Simulation summary

Q: What does HSE06-D3(BJ)//r2SCAN+rVV10 give for the etch step (*CH2)(*O)2SiF + HF(g) + H2O(g) → (*O)2SiF2 + *CH3 + H2O(g) (HF breaking the Si-C back bond, with H2O as the proton's relay; CH2 in place of one of the site's O neighbours) on hydroxylated α-cristobalite SiO2(101) surface with a single-silanol density of 4.9 OH/nm² (1.63 nm² surface cell) (remark: not checked against measurements)?
A: The co-adsorption energy of both molecules before reaction (negative if bound) is -1.25 eV, the reaction energy ΔE = E(separated products) − E(separated reactants) is -0.36 eV, the best-site net reaction energy including product desorption, relative to the separated reactants is -0.44 eV, the reaction energy from the separated reactants to the adsorbed products, before desorption is -0.89 eV and the energy of the desorbed gaseous product relative to its adsorbed state is 0.53 eV.

Q: What does r2SCAN with HSE06 band edges + a polaron self-interaction correction give for the point defect As_{Ta} in B-O5Ta2 (remark: a charge may not be stable; the host's gap is unsure; the carriers probably lie mostly on the host's atoms)?
A: The (+/0) CTL above the VBM is 0.84 eV and the (+/0) CTL below the CBM is 3.90 eV.

Task: estimate the optB88-vdW//rev-vdW-DF2 result for the reaction CCHCHCHCCHCHC* → CHCHCHC* + CCHCHC* on Rh(111) precovered with 6.0 O per nm² (1.01 nm² cell) (remark: the same calculation in rev-vdW-DF2 missed its lab check on clean surfaces' barriers; the layer rearranges into a higher form than its reference, and a lower one may exist).
Answer: Ea of the reverse step, with the products adsorbed apart as the reference 0.74 eV and ΔΔE_TS (covered − clean, each vs. gas phase) 1.42 eV

Task: estimate the r2SCAN on HSE06 geometries result for As on N's site in β-Si3N4 [P63/m] (charge -1, spin 1/2, on the N site with 3 Si at a mean 1.74 Å, about C1 symmetry, nucleus: N with 3 Si at 1.70 to 1.77 Å, 1.77 Å from the atom with the most spin) (remark: this charge is never the stable one; in a test radical the isotropic part was over 25% off the all-electron value).
Answer: a_iso(¹⁴N) 50.4 MHz and nitrogen-14 anisotropic hyperfine parameter (A∥ − a)/2 1.73 MHz

Q: What does r2SCAN-D4//ωB97X-D3(BJ) give for gaseous RuF2 (name: ruthenium difluoride) (remark: not checked against measurements)?
A: The IE_v is 10.35 eV, the first adiabatic ionization energy is 10.21 eV, the vertical electron affinity (VEA) is 1.82 eV, the AEA is 1.88 eV and the VDE of the anion is 2.00 eV.

Task: estimate the scalar-relativistic PBE0 result for a free pair of neutral indium and xenon atoms (lowest electronic state found, head-on collision, vs. center-of-mass energy) (remark: not checked against measurements).
Answer: distance of closest approach r0 at E = 1000 eV 0.738 Å and distance of closest approach r0 at E = 3000 eV 0.531 Å

Q: What does PBE0-D3(BJ)//ωB97X-D3(BJ) give for the gas-phase dissociation Sn(CH2Ph)Cl3 → SnCl3 + CH2Ph (remark: not checked against measurements)?
A: The bond strength (BDE, 0 K) is 2.30 eV.

Q: What does transition-state theory on optB88-vdW//r2SCAN+rVV10 give for HfCl4 adsorbed on a full inhibitor layer of methanesulfonic acid (bound by MeSO3H → CH3SO3* + ½ H2; 6.1 per nm²), less one molecule per cell, on bare W(110) (1.48 nm² cell, gas at 10 Pa) (remark: not checked against measurements; with estimated vibrations)?
A: The common logarithm of the fraction of sites occupied by the intact molecule at equilibrium at 250 °C, disregarding reactions is -2.2.

Task: estimate the r2SCAN result for an In atom (with a share of the trapped electrons; neighbours O at 2.10, 2.21, 2.22 and 2.64 Å; nearest metal Zn at 2.60 Å; 1.75 Å from the defect) at an O vacancy holding one H (charge -1; as H on metal; the missing O was bonded to 2 Ga and 1 Zn; nearest metals In at 1.8 Å, Zn at 2.1 Å, Ga at 2.7 Å, In at 3.0 Å and Ga at 3.1 Å) in In-Ga-Zn oxide (amorphous, 1:1:2 metal atomic ratio) (remark: not checked against measurements; a learned potential made the glass; it may ionize in a larger cell; metals trap two of the electrons, and in HSE06 such forms are almost never as stable as charge +1; without the cell's charged background, about 0.2 eV higher per unit of positive charge; with the core hole its sign may differ).
Answer: initial-state In 1s binding energy relative to the average for indium in the defect-free film 0.02 eV and initial-state chemical shift of the In 1s XPS binding energy from the same atom's defect-free value -0.23 eV

Q: What does B2GP-PLYP-D3(BJ)//ωB97X-D3(BJ) give for the gas-phase dissociative electron attachment e⁻ + Ga(OiPr) → Ga + OiPr⁻ (remark: not checked against measurements)?
A: The thermodynamic threshold energy at 0 K is 2.48 eV.

Q: What does LDA give for polar orthorhombic (Pca21) HfO2 with Co on 3.12% of the cation sites and compensating vacancies on 1.56% of the O sites (stress-free, one quasi-random Hf31CoO63 cell) (remark: the gap is narrow, which makes responses unsure)?
A: The mean static k value at fixed strain is 21.1, the ε11^S (static, a = long axis) is 19.1, the static dielectric constant along b at fixed strain is 22.8 and the εcc(0) at fixed strain, c being the polar axis is 21.5.

Q: What does collision-limit rate theory on PW6B95-D3(BJ)//ωB97X-D3(BJ) give for the vapor-phase conversion of ScCl3 to Sc(N(CH3)2)Cl2 by ligand exchange with SiH3N(CH3)2 (byproduct SiH3Cl) (remark: not checked against measurements; no saddle was found, and the real rate may be far lower; the pair may be trapped as a complex)?
A: The log10 k∞ at 100 °C (upper limit, k∞ in cm³ molecule⁻¹ s⁻¹) is -15.1, the log10 k∞ at 200 °C (upper limit, k∞ in cm³ molecule⁻¹ s⁻¹) is -14.0, the log10 k∞ at 300 °C (upper limit, k∞ in cm³ molecule⁻¹ s⁻¹) is -13.3 and the log10 k∞ at 400 °C (upper limit, k∞ in cm³ molecule⁻¹ s⁻¹) is -12.7.